Simulation summary

[DFT-HSE06] MgB2S4 in P2_1/c, no. 14: calculated band gap = 4.03 eV
[r2SCAN with spin–orbit coupling] KLiZrS3 in P2_1/m, no. 11: valence-band spin splitting Δ_v = 0.00 meV, valence-band spin-splitting coefficient α = 0.00 eV Å, spin splitting of the conduction band = 0.00 meV, CB spin-splitting coefficient α = 0.00 eV Å
[r2SCAN+rVV10] La4BCl4 in C2/m, no. 12: number of 3p electrons per chlorine atom in filled states = 5.3, occupied Cl 3p band center relative to the Fermi level = -6.27 eV
[DFT-r2SCAN] Ti4Ga5Al in P4/m: unscreened free-electron (Drude) plasma energy = 3.65 eV, lowest of the three principal unscreened plasma energies = 3.07 eV, energy of the lowest plasmon mode = 16.24 eV, total solar absorptance of an opaque surface = 46 %, visible light transmission (VLT) through a 10 nm film = 23 %, bandwidth of hyperbolic dispersion = 0.00 eV
[r2SCAN+rVV10] CdAl2I8 in C2/m, no. 12: electron band mass = 0.91 mₑ
[DFT-r2SCAN] ordered Ca3In1.5Al0.5 in P2_1/m, no. 11: avg. Bader charge (Ca) = 1.25 e, avg. Bader charge (In) = -1.75 e, avg. Bader charge (Al) = -2.22 e
[DFT-r2SCAN] Sc2Pd3In5 in Cmc2_1, no. 36: Bader volume averaged over Sc sites = 12.9 Å^3, Bader volume averaged over Pd sites = 23.1 Å^3, Bader volume averaged over In sites = 21.7 Å^3
[DFT-r2SCAN] NbPSe in Immm, no. 71: electric field gradient V_zz at Nb = -7.21 ×10²¹ V/m², niobium electric field gradient (EFG) asymmetry parameter = 0.37, size of the Nb NMR quadrupolar coupling C_Q = 55.8 MHz, Nb NQR frequency ν_NQR (highest line) = 9.20 MHz, electric field gradient V_zz at P = 8.06 ×10²¹ V/m², phosphorus electric field gradient (EFG) asymmetry parameter = 0.02
[DFT-r2SCAN] Hf3AgC in Cmcm, no. 63: avg. Bader charge (Hf) = 1.39 e, avg. Bader charge (Ag) = -1.80 e, avg. Bader charge (C) = -2.37 e
[DFT-r2SCAN] K3Nb3O6(BO3)2 in P-62m: hole effective mass in the ab plane = 8.4 mₑ, c-axis hole effective mass = 3.5 mₑ
[r2SCAN+rVV10] BaAg2Te2Se6 in P-1, no. 2: calculated band gap = 0.69 eV
[DFT-r2SCAN] MoMnPt2 in P4/mmm: worst-axis resistivity scaling figure of merit ρ_0 × λ = 48.3 ×10⁻¹⁶ Ω m²